Computed values

Task: estimate the GW (G₀W₀@HSE06) result for Bi1 Ga2 P1 [I-42d].
Answer: calculated E_gap 0.65 eV